With transition-state theory on HSE06-D3(BJ)//r²SCAN+rVV10, we obtain for the reaction [C6H4N3]* + Ru(EtCp)2 → EtCp* + [C6H4N3]Ru(EtCp) (Ru(EtCp)2 = bis(ethylcyclopentadienyl)ruthenium) at a full inhibitor layer of benzotriazole (bound by benzotriazole + OH* → C6H4N3* + H2O; 2.1 per nm²) on amorphous SiO2 surface with an OH density of 4.1 nm⁻² (surface cell area 1.45 nm², p = 10 Pa) (remark: not checked against measurements; a higher saddle may lie on the way; from a constrained structure, not a true saddle; one patch of a glass that a learned potential made; the slab has a lower form; with estimated vibrations) a log10 of the first-order rate constant for reaction of the adsorbed species, in s⁻¹, at 250 °C of -35.0.
With transition-state theory on HSE06-D3(BJ)//r²SCAN+rVV10, we obtain for the reaction N-[C4H8O]* + Hf(OtBu)4 → N-Hf(OtBu)3* + [C4H8O]OtBu* (Hf(OtBu)4 = tetrakis(tert-butoxo)hafnium) at a full inhibitor layer of butanal (bound by butanal → C4H8O*; 0.9 per nm²) on amorphous Si3N4 with 4.3 NH2 and 4.3 NH per nm² (1.16 nm² cell, gas at 10 Pa) (remark: not checked against measurements; a higher saddle may lie on the way; an unconfirmed saddle; crowded by its periodic images; its edge-sharing tetrahedra may be unusually reactive; one patch of a glass that a learned potential made; the slab has a lower form; with estimated vibrations) a log10 of the first-order rate constant for reaction of the adsorbed species, in s⁻¹, at 250 °C of -18.1.